| formula | symmetry | system | functional | lattice constant a [Å] | lattice constant b [Å] | lattice constant c [Å] | density [g/cm³] | mean distance to the nearest neighbour [Å] | shortest distance from Te to its first shell of neighbours [Å] |
|---|---|---|---|---|---|---|---|---|---|
| CrBi4Te7 | C2/m | +1.6% biaxial strain in the (010) plane | PBEsol | 14.25 | 4.260 | 13.27 | 7.587 | 2.938 | 2.716 |